- MoSi2, (2 1 -1) surface, C11b structure, unreconstructed, vicinal to (110), third lowest-energy edge termination in PBEsol at midway chemical potentials, whose least coordinated atom is Mo with 5 neighbours, with 1 fewer Si atom per period than the crystal and its terraces would have: r²SCAN+rVV10 on rescaled PBEsol geometries (remark: not checked against measurements) work function 3.72 eV
- monoclinic hafnium oxide, carbon–scandium complex (CO–ScHf), charge +3, at a 3-fold site of O, C1 symmetry, local vibrational mode: the 3rd highest of 3: RPBE at r²SCAN's lattice (remark: its lab check passed, but had no case like this; may lie within the host's longitudinal optical band) harmonic wavenumber 804 cm-1
- wurtzite-type AlN with magnesium substituted on 8.33% and silicon on 8.33% of the cation sites, (0001)-oriented film at +2% biaxial strain, single Al₄₀Mg₄Si₄N₄₈ special quasirandom structure, monodomain: r²SCAN+rVV10 (remark: not checked against measurements) piezoelectric constant e33 1.91 C/m², piezoelectric constant e31 -0.48 C/m², piezoelectric constant e15 -0.18 C/m², piezoelectric constant e31,f of a clamped film -1.13 C/m²
- clean (110) facet of W, reaction HfCpCl3 → C5H4Cl3Hf* + H* (by C-H scission; HfCpCl3 = trichloro(cyclopentadienyl)hafnium) at a full inhibitor layer of bis(dimethylamino)dimethylsilane (bound by SiMe2(NMe2)2 → SiC4H12N* + C2H6N*; 1.3 per nm²), cell footprint 1.48 nm², gas pressure set to 10 Pa: transition-state theory on optB88-vdW//r²SCAN+rVV10 (remark: not checked against measurements; assumes that the H is carried off; the inhibitors move aside, over an unknown barrier; with estimated vibrations) log10 of the net rate per site in s⁻¹, ignoring competing reactions (150 °C) -12.6, log10 of the net rate per site in s⁻¹, ignoring competing reactions (250 °C) -10.5, log10 of the net rate per site in s⁻¹, ignoring competing reactions (350 °C) -9.1
- gas-phase dissociative electron attachment e⁻ + AlH(NMe2)2 → AlH(NMe2) + NMe2⁻: ωB97M-V//ωB97X-D3(BJ) (remark: not checked against measurements) thermochemical threshold energy at 0 K 3.53 eV
- Au₄Zr (Pnma), r2SCAN-relaxed structure, b < a < c: LAK + Boltzmann transport with a constant relaxation time (remark: the same calculation in r2SCAN missed its lab check on Hall coefficients for a constant mean free path) ordinary weak-field Hall coefficient at 295 K (negative if electron-like) (field along a) -7.57 ×10⁻¹⁰ m³/C, ordinary weak-field Hall coefficient at 295 K (negative if electron-like) (field along b) -6.02 ×10⁻¹⁰ m³/C, ordinary weak-field Hall coefficient at 295 K (negative if electron-like) (field along c) -4.59 ×10⁻¹⁰ m³/C, ordinary weak-field Hall coefficient at 295 K (negative if electron-like) (averaged over directions) -6.06 ×10⁻¹⁰ m³/C
- wurtzite-type GaN with strontium substituted on 4.17% and hafnium on 4.17% of the cation sites, relaxed lattice parameters and positions (zero stress), one Ga₄₄Sr₂Hf₂N₄₈ SQS, no configurational averaging: DFT (PBEsol) (remark: the same calculation in HSE06 missed its lab check) calculated band gap (counting any defect levels) 1.51 eV
- loss of one H atom from adsorbed CCOH to the Cu(111) surface, leaving CCO* and H*: harmonic transition-state theory on optB88-vdW//rev-vdW-DF2 (remark: the same calculation in rev-vdW-DF2 missed its lab check on barriers) log10 of the forward rate constant in s⁻¹ (200 °C) 8.5, log10 of the forward rate constant in s⁻¹ (300 °C) 9.3, log10 of the forward rate constant in s⁻¹ (400 °C) 9.9, log10 of the backward rate constant in s⁻¹ (300 °C, per site at unit coverages) -0.8
- methyl-terminated amorphous SiO₂ with residual OH (2.8 Si-CH₃ and 1.4 OH per nm²), a model of SiOCH, inhibitor layer of octylphosphonic acid (bound by OctPO3H2 + OH* → PC8H18O3* + H2O), 1.45 nm² supercell: ωB97M-V//r²SCAN+rVV10 (remark: r2SCAN+rVV10 missed its lab check on layers' densities and losses; another form might fill its gaps; one patch of a glass that a learned potential made; the slab may have a lower form) saturation coverage (until sites run out or further molecules gain over 0.7 eV less than the first) 0.7 molecules per nm²
- gas-phase electron-impact dissociative ionization e + Sb(CF₃)Cl₂ → SbCl₂⁺ + CF₃ + 2e: CCSD(T)//ωB97X-D3(BJ) (remark: not checked against measurements) thermochemical threshold energy at 0 K 10.57 eV
- an adlayer of acac on Ni-terminated δ-Ni2Si(100) (axes b < a < c), 1.57 nm² cell, acac: acetylacetonate: r²SCAN+rVV10//rev-vdW-DF2 (remark: not checked against measurements; lies above a mixture of thinner and denser layers in rev-vdW-DF2) mean formation energy per adsorbate (2.5 per nm², against CH4(g), H2O(g) and H2(g)) 4.74 eV
- layer stack of HfO₂ on the (001) surface of silicon, interface 1, the upper (001) face of Si against HfO2: HISS (remark: one small model of the interface; the same calculation in HSE06 missed its lab check) valence band offset (VBM of Si less that of amorphous HfO2) 2.49 eV, conduction band offset (CBM of amorphous HfO2 less that of Si) 2.46 eV
- polar orthorhombic (space group No. 29) Hf₀.₅Zr₀.₅O₂ co-substituted with Al (3.12% of cation sites) and Y (3.12% of cation sites) plus compensating O-site vacancies (1.56% of O sites), stress-free, one Hf₁₅Zr₁₅AlYO₆₃ SQS, homogeneous ferroelectric reversal along the tetragonal-mediated path: r²SCAN+rVV10 (remark: not checked against measurements) switching barrier 41.2 meV per formula unit, energy of the reversed state relative to the start, with the dopants left in place 12.0 meV per formula unit, spontaneous polarization (half the charge switched along c) 47.3 μC/cm²
- the reaction SiClF3* → SiClF2* + F* on Ru/Si-terminated CsCl-type RuSi(110): harmonic transition-state theory on optB88-vdW//rev-vdW-DF2 (remark: the same calculation in rev-vdW-DF2 missed its lab check on barriers; the saddle is mainly another motion than the bond's breaking) log10 of the forward rate constant in s⁻¹ (200 °C) 2.5, log10 of the forward rate constant in s⁻¹ (300 °C) 4.1, log10 of the forward rate constant in s⁻¹ (400 °C) 5.2, log10 of the backward rate constant in s⁻¹ (300 °C, per site at unit coverages) -0.8, log10 of the reaction probability per collision from the gas (300 °C) -8.8
- amorphous In-Zn oxide (In:Zn = 2:1), In atom (bonded to 6 O; 3.20 Å from the defect) at an O vacancy (charge +2; the missing O was bonded to 3 In; nearest metals In at 2.2 Å, In at 2.4 Å, In at 2.6 Å, In at 3.2 Å and Zn at 3.3 Å): LAK on r²SCAN geometries (remark: such values missed their lab check, which had only other elements; a learned potential made the glass) quadrupole coupling C_Q of ¹¹⁵In -138 MHz
- electron ionization of gaseous BCl(NH₂)₂ with neutral loss of BCl(NH₂) to leave NH₂⁺ and 2 free electrons: PBE0-D3(BJ)//ωB97X-D3(BJ) (remark: not checked against measurements) thermochemical threshold energy at 0 K 16.46 eV
- amorphous In₂O₃, O atom (bonded to 4 In; 2.74 Å from the defect) at an O vacancy holding one H (charge -1; as H on metal; the missing O was bonded to 3 In; nearest metals In at 1.8 Å, In at 1.9 Å, In at 2.2 Å, In at 3.5 Å and In at 3.5 Å): DFT (r2SCAN) (remark: not checked against measurements; a learned potential made the glass; it may ionize in a larger cell; metals trap two of the electrons, and in HSE06 such forms are almost never as stable as charge +1; without the cell's charged background, about 0.2 eV higher per unit of positive charge; with the core hole its sign may differ) initial-state O 1s binding-energy shift (relative to its element's mean in the defect-free film) 0.46 eV, initial-state O 1s binding-energy shift (relative to the same atom without the defect) -0.07 eV
- slab model of the tetragonal Hf₀.₅Zr₀.₅O₂ (100) surface (P42/nmc, free-standing, 8 cation layers), indexed using lattice parameters 3.6, 3.6 and 5.2 Å, alternating planes of hafnium and zirconium, uptake of 4 H₂O per 37 Å² cell on each face: PBEsol on r²SCAN+rVV10 geometries (remark: the same calculation in r2SCAN+rVV10 missed its lab check; rough, as the bare film leaves this phase) energy change from the bare film (per H2O taken up, negative if favorable) -1.035 eV
- niobium trialuminide (I4/mmm), bound O–vacancy pair, with the vacancy on the Nb site,, O at a site neighboring 4 Al: PBEsol on rescaled r²SCAN geometries (remark: not checked against measurements) binding energy of interstitial O to the vacancy (positive if they attract, without zero-point energy) 1.83 eV, binding energy of interstitial O to the vacancy (positive if they attract, with zero-point energy from r2SCAN) 1.83 eV
- Mo(110)-(2×1)-O (θ = 1/2, 3-fold hollow sites), surface Mo atom (bonded to 2 O and 10 Mo, and to O of the adsorbate; 1.1 Å below the adsorbate-free surface's top heavy atom; Mo-O 2.03 to 2.09 Å, Mo-Mo 2.67 to 3.15 Å, Mo-adsorbate O 2.27 Å) beside intact adsorbed hexafluoroacetylacetone (enol), areal coverage of 0.89 per square nanometer: r²SCAN ΔSCF on r²SCAN+rVV10 geometries (remark: its lab check passed, but had no case like this; at best metastable, as a reacted form is lower) core-level Mo 3d5/2 binding energy (from the Fermi level, calibrated to one measured line) 228.34 eV, core-level Mo 3d5/2 binding-energy shift (relative to the substrate's own line) 0.44 eV, initial-state part of the Mo 3d5/2 shift (relative to the substrate's own line) 0.54 eV, final-state (screening) part of the Mo 3d5/2 shift (relative to the substrate's own line) -0.10 eV
- clean m-ZrO₂(1̄11), reaction Zr* + WCl6(g) → [1 W in Zr's place, with 2 Cl adsorbed]* + ZrCl4(g) at a top Zr atom (originally bonded to 6 O), 1.33 nm² surface cell: ωB97M-V//r²SCAN+rVV10 (remark: not checked against measurements) reaction energy of the conversion -2.69 eV
- indium gallium zinc oxide (R3m), sodium on the zinc site (NaZn), ordered structure, -1 charge state, defect concentration 1×10²⁰ cm⁻³, electron-phonon scattering neglected: PBEsol (partly with r²SCAN force constants) + T-matrix and Boltzmann transport (remark: the same calculation in r2SCAN missed its lab check on dopants that give free carriers; the defect's scattering is probably a little low; the change in the bonds probably reaches beyond the atoms calculated; the real, disordered material conducts heat much less well) mean phonon-defect scattering rate from the force-constant change alone (0.5 THz) 0.015 ns⁻¹, mean phonon-defect scattering rate from the force-constant change alone (1 THz) 0.22 ns⁻¹, mean phonon-defect scattering rate from the force-constant change alone (1.5 THz) 1.6 ns⁻¹, mean phonon-defect scattering rate from the force-constant change alone (2 THz) 5.3 ns⁻¹, mean phonon-defect scattering rate from the force-constant change alone (3 THz) 49 ns⁻¹, mean phonon-defect scattering rate from the force-constant change alone (4 THz) 27 ns⁻¹
- amorphous In-Ga-Zn oxide (In:Ga:Zn = 1:3:6), O atom (bonded to 1 In and 2 Zn; to 1 In and 3 Zn without the defect; 3.92 Å from the defect) at an O vacancy (charge +2; the missing O was bonded to 1 In and 2 Zn; nearest metals In at 2.1 Å, Zn at 2.3 Å, Zn at 3.0 Å, Ga at 3.3 Å and Zn at 3.4 Å): DFT (r2SCAN) (remark: such values missed their lab check; a learned potential made the glass) quadrupole coupling C_Q of ¹⁷O 4.85 MHz, field-gradient asymmetry η 0.75
- silicon (Fd3̄m), V replacing Si at the 90° Lomer dislocation, Burgers vector 1/2⟨110⟩, line along ⟨110⟩, glide plane (001), core structure: 5/7 ring, one defect per 15.4 Å of line: HSE06 on r²SCAN geometries (remark: the same calculation in r2SCAN missed its lab check; the crystal between the cell's cores is strongly sheared) binding energy to the dislocation (positive if they attract, charge -1) 1.30 eV, binding energy to the dislocation (positive if they attract, charge 0) 1.23 eV
- isolated neutral Sr–Sr atom pair, lowest-energy electronic solution found, interaction potential in units of the bare nucleus–nucleus Coulomb energy: scalar-relativistic r²SCAN (remark: not checked against measurements) screening function (0.3 Å apart) 0.132, screening function (0.35 Å apart) 0.103, screening function (0.4 Å apart) 0.0818, screening function (0.45 Å apart) 0.0671, screening function (0.5 Å apart) 0.0545, screening function (0.6 Å apart) 0.0353
- a single Cu adatom on Ta(110) with Mo in a quarter of its top layer: r²SCAN+rVV10 (remark: not checked against measurements; the program warned about an electronic state; the added element's arrangement is assumed) hopping diffusion barrier in the easiest direction 0.414 eV
- ordered Ge₀.₂₅Si₀.₇₅ (P4̄m2), nickel interstitial (Niᵢ), atomically ordered alloy: DD-RSH-CAM (remark: a lower state may be missing; less sure for a partly filled d or f shell; this method missed its lab check) transition level above valence band (+1/0) 0.84 eV, transition level below conduction band (+1/0) 0.05 eV
- rutile germanium dioxide, arsenic on the germanium site (AsGe): DD-RSH-CAM (remark: a lower state may be missing; the host's gap may be too wide; this method missed its lab check) transition level above valence band (+1/-1) 4.74 eV, transition level below conduction band (+1/-1) 0.50 eV
- tetragonal (P42/nmc) Hf0.5Zr0.5O2 with La on 6.25% of the cation sites, compensating vacancies on 1.56% of the O sites and uncompensated vacancies on 1.56% of the O sites, stress-free, one quasi-random Hf15Zr15La2O62 cell: r²SCAN+rVV10 (remark: the tetragonal cell is distorted, and is tetragonal only on average) effective coordination number of La 7.2, mean bond length of La 2.425 Å, effective coordination number of Hf 6.3, mean bond length of Hf 2.121 Å, effective coordination number of Zr 6.7, mean bond length of Zr 2.164 Å
- Σ13 (510)[001] symmetric tilt grain boundary in C11b WSi2: r²SCAN + Landauer transport (remark: this method missed its lab check on pure metals' clean boundaries; sensitive to the cell, as the crystal has few channels; may not be converged) specific resistance 7.58 fΩ m², mean electron reflection probability 49.6 %, Landauer conductance per area 0.06537 ×10¹⁵ S/m²
- the aqueous reaction H2O2 + SiH2(GeH3)2 → H2O + SiH(OH)(GeH3)2, undissociated molecules at 1 mol/L in pure water, no explicit solvent: DLPNO-CCSD(T)/CBS//B3LYP-D4 plus ωB97M-V/SMD solvation (remark: checked against only a few measurements) Gibbs energy of reaction at 25 °C -413.0 kJ/mol
- the reaction CH4* → CH3* + H* on Si-terminated Mo5Si3(110): optB88-vdW//rev-vdW-DF2 (remark: not checked against measurements) reaction energy (each species adsorbed separately) -0.22 eV